Compound; Space group; Theory; Result
monoclinic Tl5NpO6; C2/m; r²SCAN shifted to the HSE06 gap; "refractive index at 589 nm (at 5° from a) 2.54; refractive index at 589 nm (along b) 2.61; refractive index at 589 nm (nearly perpendicular to the ab plane) 2.64"
monoclinic C15H12BrNO; P2_1; r²SCAN+rVV10 shifted to the HSE06 gap; "refractive index at 589 nm (at 31° from c) 1.88; refractive index at 589 nm (along b) 2.14; refractive index at 589 nm (at 24° from a) 2.69"